First-principles data

| crystal | space group | case | functional | remark | loss of lattice thermal conductivity (LTC) at room temperature [%] | defect-induced thermal resistivity at room temperature [m K/kW] |
|---|---|---|---|---|---|---|
| 4H-silicon carbide | - | P interstitial (Pᵢ), 4H polytype, +1 charge state, defect concentration 1×10²⁰ cm⁻³, free-carrier scattering neglected, directionally averaged | PBEsol (partly with r2SCAN force constants) + T-matrix and Boltzmann transport | the same calculation in r2SCAN missed its lab check on dopants that give free carriers; the defect's scattering is probably a little low; from a small supercell, whose images affect the defect strongly | 66 | 4.5 |
| zinc-blende indium phosphide | - | vacancy on the P sublattice, 1×10²⁰ cm⁻³ of defects in the +3 charge state, neglecting phonon-carrier scattering | r2SCAN + T-matrix and Boltzmann transport | this method missed its lab check on dopants that give free carriers; the defect's scattering is probably a little low; a lower structure may have been missed; this charge state may not be the stable one | 76 | 48 |
| wurtzite aluminum nitride | - | Mn substituting for Al (Mn_{Al}), 1×10^20 uncharged defects per cm³, each with 4 unpaired electrons, mean over directions | r2SCAN + T-matrix and Boltzmann transport | this method missed its lab check; leaves out scattering by the defect's spin or reorientation | 55 | 3.5 |
| c-boron nitride | - | P substituting for B (P_{B}), 1×10²⁰ cm⁻³ of defects in the +2 charge state, neglecting phonon-carrier scattering | HSE06 (partly with r2SCAN force constants) + T-matrix and Boltzmann transport | the same calculation in r2SCAN missed its lab check on dopants that give free carriers; the defect's scattering is probably a little low | 40 | 0.73 |
| wurtzite GaN | P63mc | S on N's site, charge +1, no free-carrier scattering, 1e20 defects/cm³, averaged over directions | HSE06 (partly with r2SCAN force constants) + T-matrix and Boltzmann transport | the same calculation in r2SCAN missed its lab check on dopants that give free carriers; the defect's scattering is probably a little low | 32 | 2.0 |
| α-Al2O3 | R-3c | La on Al's site, neutral, La relaxed off the site, 1e20 defects/cm³, averaged over directions | HSE06 (partly with r2SCAN force constants) + T-matrix and Boltzmann transport | the same calculation in r2SCAN missed its lab check; may not be converged in the phonon mesh | 33 | 13 |
| beta-gallium oxide | - | Sn substituting for Ga (Sn_{Ga}), Ga_oct site, charge state +1, n_def = 1 × 10²⁰ cm⁻³, scattering by free carriers not included, isotropic average | r2SCAN + T-matrix and Boltzmann transport | this method missed its lab check on dopants that give free carriers; the defect's scattering is probably a little low; probably a little high, from the phonon mesh | 6.1 | 3.5 |
| rock-salt magnesium oxide | - | vacancy on the Mg sublattice, 1×10²⁰ cm⁻³ of defects in the -2 charge state, neglecting phonon-carrier scattering | HSE06 (partly with r2SCAN force constants) + T-matrix and Boltzmann transport | the same calculation in r2SCAN missed its lab check on dopants that give free carriers; the defect's scattering is probably a little low; the change in the bonds probably reaches beyond the atoms calculated; a lower structure may have been missed; this charge state may not be the stable one | 22 | 5.1 |
| indium gallium zinc oxide (ZnInGaO₄) | #160 | Sn substituting for In (Sn_{In}), ordered cell, q = +1, no phonon-electron scattering, n_def = 1e20 cm⁻³, isotropic average | PBEsol (partly with r2SCAN force constants) + T-matrix and Boltzmann transport | the same calculation in r2SCAN missed its lab check on dopants that give free carriers; the defect's scattering is probably a little low; the real, disordered material conducts heat much less well; probably a little high, from the phonon mesh | 2.5 | 1.1 |
| zinc-blende GeSi | F-43m | Be on Ge's site, ordered model, charge -2, no free-carrier scattering, 1e20 defects/cm³ | HSE06 (partly with r2SCAN force constants) + T-matrix and Boltzmann transport | the same calculation in r2SCAN missed its lab check on dopants that give free carriers; from a small supercell, whose images affect the defect strongly; the real, disordered material conducts heat much less well | 38 | 4.7 |
| zinc-blende gallium phosphide | #216 | Sn substituting for P (Sn_{P}), 1×10²⁰ cm⁻³ of defects in the -1 charge state, neglecting phonon-carrier scattering | PBEsol (partly with r2SCAN force constants) + T-matrix and Boltzmann transport | the same calculation in r2SCAN missed its lab check on dopants that give free carriers; the defect's scattering is probably a little low | 63 | 18 |
| diamond cubic silicon | - | Pt interstitial (Ptᵢ), 1 × 10²⁰ neutral defects per cubic centimeter | r2SCAN + T-matrix and Boltzmann transport | this method missed its lab check; rough, as an atom is too loosely held to be harmonic | 69 | 14 |